rev-vdW-DF2 gives NiHCl(a) + H(a) → NiCl(a) + H2(a) on Ni2Al3(10-11) (Al-terminated) (remark: the saddle is only one stage's, and another may be higher; DFT didn't follow the whole path) a length of the breaking Ni-H bond in the transition state of 1.52 Å, a transition-state H–H distance for the bond being formed of 1.25 Å, an imaginary frequency of the transition state (magnitude, rigid slab) of 977 cm-1, a net Bader charge of the adsorbate at the transition state of -2.62 e and a zero-point energy contribution to the forward activation barrier of -0.06 eV.